r²SCAN-D4/SMD//B3LYP-D4 run on aqueous cleavage of the Ti-N bond of Ti(OOH)(OH)2-NHTi(OH)3 (a cluster model of titanium nitride in peroxide) by H3PO4, plus 3 explicit H2O, etchant conc. 1 M, route beginning with attachment of the incoming group to the metal (remark: this method missed its lab check; in ωB97M-V/SMD it lies below a neighboring minimum, so is no barrier from that side; includes the metal's uptake of water; the metal may hold too few waters; forms with a further bridge, which can be much lower, were left out) finished: relative Gibbs energy of TS2 (hydrogen transfer, 25 °C, separated reactants as zero) = 6.0 kJ mol⁻¹
B2GP-PLYP-D3(BJ)//ωB97X-D3(BJ) run on gas-phase dissociative ionization e⁻ + 1,3-C4F6 → CF2CFCCF2 + F⁺ + 2 e⁻, parent molecule: hexafluoro-1,3-butadiene (remark: this method's mean absolute error is over its lab check's limit) finished: minimum energy thermochemically required for the reaction at 0 K = 21.95 eV